First-principles data

LuSbS4 [C2/c, #15] was studied in SevenNet-0 (machine-learned potential) (remark: without LO-TO splitting), where its maximum zone-center phonon frequency (no LO-TO splitting) equals 320 1/cm. Ga3N2As [P63mc, #186] was studied in DFT-PBEsol (remark: without LO-TO splitting), where its maximum zone-center phonon frequency (no LO-TO splitting) equals 618 1/cm. In2Ga4P3Bi3 [P3m1, #156] was studied in DFT-r2SCAN (remark: without LO-TO splitting), where its maximum zone-center phonon frequency (no LO-TO splitting) equals 340 1/cm. Within PET-OMat-S (machine-learned potential), ZrTaW2Si2 [Fmm2, #42] (remark: without LO-TO splitting) is found to have a maximum zone-center phonon frequency (no LO-TO splitting) of 444 1/cm. Within DFT-HSE06, Al2BiSbTe4 [P2/m] (at 2 GPa) (remark: without LO-TO splitting) is found to have a maximum zone-center phonon frequency (no LO-TO splitting) of 263 1/cm. AuPS2 [Pm, #6] ((100) biaxial strain, ε = -1%) was studied in r2SCAN+D3(BJ) (remark: without LO-TO splitting), where its maximum zone-center phonon frequency (no LO-TO splitting) equals 599 1/cm. Within SevenNet-0 (machine-learned potential), Al4BAs5 [R3m, #160] (remark: without LO-TO splitting) is found to have a maximum zone-center phonon frequency (no LO-TO splitting) of 521 1/cm. Within DFT-r2SCAN, In3AlP3Sb [Cm, #8] (remark: without LO-TO splitting) is found to have a maximum zone-center phonon frequency (no LO-TO splitting) of 399 1/cm. SrSnSSe [Pmm2, #25] was studied in DFT-PBEsol (remark: without LO-TO splitting), where its maximum zone-center phonon frequency (no LO-TO splitting) equals 214 1/cm. MgY2GeO6 [R-3, #148] was studied in DFT-HSE06 (remark: without LO-TO splitting), where its maximum zone-center phonon frequency (no LO-TO splitting) equals 740 1/cm. MoAg [P21/m] was studied in EAM (force field) (remark: doubtful; without LO-TO splitting), where its maximum zone-center phonon frequency (no LO-TO splitting) equals 190 1/cm. HfZrCN [Pmm2, #25] was studied in DFT-HSE06 (remark: without LO-TO splitting), where its maximum zone-center phonon frequency (no LO-TO splitting) equals 694 1/cm. Within DFT (LDA), NaCeSe2 [R-3m, #166] (remark: without LO-TO splitting) is found to have a maximum zone-center phonon frequency (no LO-TO splitting) of 177 1/cm. Within GFN1-xTB (tight binding), ordered Ge0.625Si0.375 [R3m, #160] (under uniaxial strain of -1.2% in the [11-20] direction) (remark: without LO-TO splitting) is found to have a maximum zone-center phonon frequency (no LO-TO splitting) of 337 1/cm. FeC2N2S2 [C2/m, #12] (under uniaxial strain of -0.75% in the [100] direction) was studied in r2SCAN+rVV10 (remark: not the ground state; without LO-TO splitting), where its maximum zone-center phonon frequency (no LO-TO splitting) equals 2157 1/cm. Within GAM, SrMgPt2Sn [I-4m2, #119] (remark: without LO-TO splitting) is found to have a maximum zone-center phonon frequency (no LO-TO splitting) of 225 1/cm. Within DFT-PBEsol, MgCoO2 [P4/mmm] (remark: not the ground state; without LO-TO splitting) is found to have a maximum zone-center phonon frequency (no LO-TO splitting) of 489 1/cm. Within MACE-MPA-0 (machine-learned potential), ordered MgP0.5Sb1.5 [Cmc21, #36] (remark: without LO-TO splitting) is found to have a maximum zone-center phonon frequency (no LO-TO splitting) of 319 1/cm. Within DFT-r2SCAN, Ta2NbCN2 [Pm, #6] (remark: without LO-TO splitting) is found to have a maximum zone-center phonon frequency (no LO-TO splitting) of 734 1/cm. Within DFT-PBEsol, Ba4Pd4Te3Se [Imm2, #44] ((010) biaxial strain, ε = +2%) (remark: without LO-TO splitting) is found to have a maximum zone-center phonon frequency (no LO-TO splitting) of 152 1/cm. Within DFT-PBEsol, In4AlPAs4 [Imm2] (+1% uniaxial strain along [100]) (remark: without LO-TO splitting) is found to have a maximum zone-center phonon frequency (no LO-TO splitting) of 342 1/cm. IF3 [Cmc21, #36] (2 GPa) was studied in PET-MAD-S 1.6+D3(BJ) (machine-learned potential) (remark: doubtful: it relaxed to a cell whose proportions differ from the given one's by over 8%; without LO-TO splitting), where its maximum zone-center phonon frequency (no LO-TO splitting) equals 600 1/cm. Within DFT-r2SCAN, NbFeP [F-43m] (remark: without LO-TO splitting) is found to have a maximum zone-center phonon frequency (no LO-TO splitting) of 319 1/cm. MgYZn2Pb [I-4m2, #119] was studied in vdW-DF-C09 (remark: without LO-TO splitting), where its maximum zone-center phonon frequency (no LO-TO splitting) equals 295 1/cm.